DFT results

Formula  Space group  System  Functional  Remark  Result
CaYPdAg  F-43m  -  HSE06  -  density of states N(E) averaged over approximately E_F ± 0.2 eV 0.553 states/eV per atom; average v_F 7.240 10⁵ m/s; Voigt–Reuss–Hill shear modulus 23.70 GPa; Young's modulus E in the Hill approximation 62.95 GPa; elastic stiffness constant C11 94.68 GPa; elastic stiffness constant C12 44.26 GPa
Ag2NiSnS4  Fmm2  -  LDA  -  density of states N(E) averaged over approximately E_F ± 0.4 eV 0.634 states/eV per atom; maximum spin magnetic moment on a single atom 0.000 μ_B
ZrIr2Zn  P4/mmm  -  HSE12s  -  density of states N(E) averaged over approximately E_F ± 0.2 eV 0.156 states/eV per atom; average v_F 5.631 10⁵ m/s; Voigt–Reuss–Hill shear modulus 87.77 GPa; Young's modulus E in the Hill approximation 232.8 GPa; elastic stiffness constant C11 302.9 GPa; elastic stiffness constant C12 157.4 GPa
Pb3HgS2Te2  P3m1  -  PET-OMat-S (machine-learned potential)  -  ΔE_f -0.3 eV per atom
SnSiGe2  No. 25  -0.8% uniaxial strain along [100]  PET-OMat-S (machine-learned potential)  -  average volume per atom 26 Å^3/atom
LiLu2RuO6  P21/c  -0.8% uniaxial strain along [010]  PBEsol  -  lowest zone-center optical phonon frequency (negative if imaginary) 56.17 1/cm
V6AlGa  No. 200  -  PBEsol  -  average volume per atom 13 Å^3/atom
Ga3AlN3P  No. 160  -  PBEsol  -  Voigt–Reuss–Hill shear modulus 81.75 GPa; Young's modulus E in the Hill approximation 207.3 GPa; elastic stiffness constant C11 280.0 GPa; elastic stiffness constant C12 96.06 GPa; elastic stiffness constant C13 73.52 GPa
In4GaBP6  No. 21  -  HSE06  doubtful: it includes the strain energy of another functional's geometry  ΔE_f -0.2 eV per atom
Pb4SSe2Te  No. 160  -  GFN1-xTB (tight binding)  -  average volume per atom 26 Å^3/atom
H2AlCl5  P1  -  PET-OMAD-S+D3(BJ) (machine-learned potential)  -  average volume per atom 22 Å^3/atom
Sr2GaPO6  No. 225  -  PBEsol  -  θ_D^el 684.4 K
zincblende SiGe  -  -  GFN1-xTB (tight binding)  -  calculated smallest direct gap 1.856 eV
GeSi7C2  No. 160  -3% biaxial strain in the (0001) plane, other dimensions held  optB88-vdW  -  density of states N(E) averaged over approximately E_F ± 0.2 eV 0.152 states/eV per atom
ScTi5Ru2Al4  No. 107  -  PBEsol  -  average volume per atom 16 Å^3/atom
CsMg4P3  No. 123  -  r2SCAN  -  ΔE_f -0.8 eV per atom
MgYAuCu  No. 216  -  PBEsol  -  bulk modulus K 87 GPa
Mg2Cd2HgTe5  Imm2  -  r2SCAN  -  lattice parameter a 4.629 angstrom; cell length b 23.09 angstrom; c 6.490 angstrom; calculated density 5.322 g/cm3; avg. NN distance r_NN 2.810 angstrom; shortest Hg–X distance (X in the first shell) 2.850 angstrom
CaZn4  No. 139  -  PBEsol+D3  -  ΔE_f -0.2 eV per atom
CsLiAu2F8  No. 44  -  HSE06  -  lowest zone-center optical phonon frequency (negative if imaginary) -190.6 1/cm
PbGe5Si2  No. 25  -  HSE06  -  bulk modulus K 69 GPa
CdNi2AuN  No. 123  -  PET-OMat-S (machine-learned potential)  -  bulk modulus K 140 GPa
Ce3AlN  Pm-3m  -  MACE-MPA-0 (machine-learned potential)  -  lowest zone-center optical phonon frequency (negative if imaginary) 62.37 1/cm
ZrPd3Si2  No. 191  -  HSE06  -  ΔE_f -0.7 eV per atom
LaAl2Si2  No. 164  on the lattice of MgAl2Si2  WC  -  density of states N(E) averaged over approximately E_F ± 0.2 eV 0.353 states/eV per atom
TiPdAuIn  F-43m  -  r2SCAN  -  ΔE_f -0.5 eV per atom
Al3GaC2O2  No. 42  -1.6% uniaxial strain along [010]  HISS  -  calculated band gap 2.4 eV
Hf2CdN  No. 63  -  AM05  doubtful: it includes the strain energy of another functional's geometry  ΔE_f -1.0 eV per atom
BaCdSnO4  No. 26  -  HSE06  doubtful: it includes the strain energy of another functional's geometry  mixing enthalpy with respect to Pbam Ba2SnO4 and Pbam Cd2SnO4 18.21 meV atom⁻¹
Hf3Ta3Sn2  No. 155  -  PBEsol  -  bulk modulus K 140 GPa
Mg2ScPd3  No. 123  -  HSE06  -  lowest zone-center optical phonon frequency (negative if imaginary) 87.93 1/cm
Au2CdGeS3Se  No. 8  -  LC-ωPBE  -  calculated band gap 5.8 eV